| Crystal | Space group | Functional | Remark | Energy of mixing from Sr2ZrSnO6 and Ba2ZrSnO6 in the I4/m structure [meV/atom] |
|---|---|---|---|---|
| BaSrZrSnO$_{6}$ | I-4 | LDA | doubtful: it includes the strain energy of another functional's geometry | 10.51 |